Computed values

compound; theory; B-O distance (new bond in the first product) [Å]; B-O Mayer bond order (new bond in the first product); Hirshfeld charge on the B in the first product [e]; H-Cl distance (new bond in the second product) [Å]; H-Cl Mayer bond order (new bond in the second product)
homogeneous gas-phase protolytic reaction between BCl3 and CH3OH producing BCl2OCH3 and HCl; ωB97X-D3(BJ); 1.34; 1.47; 0.21; 1.28; 0.99